DFT results

hybrid DFT (HSE06) run on N on Si's site with added H near the interface of pseudomorphic Si0.75Ge0.25 on Si(001), Si0.75Ge0.25 side of interface 1, d = 7.9 Å (remark: one site in one model; the passivant doesn't stay bonded at the defect; not checked against measurements) finished: binding energy (positive if bound) relative to interstitial H 8.3 Å into the Si0.75Ge0.25 (Fermi level at the VBM of Si0.75Ge0.25) = 1.36 eV, binding energy (positive if bound) relative to interstitial H 8.3 Å into the Si0.75Ge0.25 (Fermi level at mid-gap of Si0.75Ge0.25) = 1.97 eV, binding energy (positive if bound) relative to interstitial H 8.3 Å into the Si0.75Ge0.25 (Fermi level at the CBM of Si0.75Ge0.25) = 1.19 eV